rhombohedral ZnRh4Zr2Sc (11-20) surface (R-3m, #166), thickness t = 11.2 Å; r2SCAN; surface formation energy: 1.73 J/m^2
orthorhombic Zn4HgS3Se2 (100) surface (Imm2, #44), thickness t = 3.9 Å; PBEsol; surface formation energy: 0.33 J/m^2
tetragonal UGeTe (100) surface (I4/mmm, #139), thickness t = 4.1 Å; PBEsol; surface formation energy: 1.07 J/m^2
hexagonal CoTiGe (10-10) surface (P6_3mc, #186), thickness t = 3.4 Å; r2SCAN; surface formation energy: 2.16 J/m^2
tetragonal Ti2PdGe2 (100) surface (P4/mbm, #127), thickness t = 12.8 Å; PET-OMAD-S (machine-learned potential); surface formation energy: 1.80 J/m^2
HoCoGe2 (Cmcm), (001) surface, 4.1 Å film; N12 (remark: doubtful: it includes the strain energy of another functional's geometry); surface formation energy: 1.22 J/m^2
Sc5Rh6Ga (Immm), (001) surface, 20.0 Å film; GAM (remark: doubtful: it includes the strain energy of another functional's geometry); surface formation energy: 1.84 J/m^2
tetragonal Ni2YSiP (100) surface (I4mm, #107), thickness t = 3.9 Å; MACE-MPA-0 (machine-learned potential); surface formation energy: 1.52 J/m^2
hexagonal IrBa (11-20) surface (P6_3/mmc, #194), thickness t = 10.5 Å; PET-OMat-S (machine-learned potential); surface formation energy: 0.60 J/m^2
CaLaPd4Ge2 (P-6m2), (11-20) surface, 6.5 Å film; PBEsol; surface formation energy: 1.14 J/m^2
monoclinic Tl5Cl3Br2 (010) surface (C2/m, #12), thickness t = 6.6 Å; PBEsol; surface formation energy: 0.18 J/m^2
MgLaAu2Zn2 (P-3m1), (11-20) surface, 4.5 Å film; AM05 (remark: doubtful: it includes the strain energy of another functional's geometry); surface formation energy: 1.26 J/m^2
WRu2Ga (P4/mmm), (110) surface, 8.4 Å film; r2SCAN+SOC; surface formation energy: 2.36 J/m^2
TaIrCo (P63/mmc), (10-10) surface, 11.0 Å film; PET-OMat-S (machine-learned potential); surface formation energy: 2.40 J/m^2
Ca2AgN (Cmcm), (001) surface, 7.3 Å film; PBEsol; surface formation energy: 0.68 J/m^2
orthorhombic Au2SrSiSe4 (100) surface (I222, #23), thickness t = 9.8 Å; HISS (remark: doubtful: it includes the strain energy of another functional's geometry); surface formation energy: 0.45 J/m^2
orthorhombic NiRuSi (100) surface (Pnma, #62), thickness t = 8.2 Å; MACE-MPA-0 (machine-learned potential); surface formation energy: 2.40 J/m^2
tetragonal In2GeS (110) surface (I-42d, #122), thickness t = 8.5 Å; PET-OMAD-S (machine-learned potential); surface formation energy: 0.47 J/m^2
tetragonal In2ZnPd3 (101) surface (P4/mmm, #123), thickness t = 12.0 Å; PBEsol; surface formation energy: 1.43 J/m^2
trigonal Zn4Pd2Pt3 (0001) surface (P-3m1, #164), thickness t = 8.0 Å; HISS (remark: doubtful: it includes the strain energy of another functional's geometry); surface formation energy: 1.57 J/m^2
hexagonal Sn2Ga3AgCa3 (10-10) surface (P-62m, #189), thickness t = 18.8 Å; MACE-MPA-0 (machine-learned potential); surface formation energy: 0.68 J/m^2
TlSe-type GaInTe2 (100) surface, thickness t = 8.3 Å; PBEsol; surface formation energy: 0.21 J/m^2
monoclinic TiHf2C2 (001) surface (C2/m, #12), thickness t = 5.9 Å; r2SCAN; surface formation energy: 2.19 J/m^2
RhSb (Pnma), (001) surface, 15.8 Å film; HSE06 (remark: doubtful: it includes the strain energy of another functional's geometry); surface formation energy: 1.07 J/m^2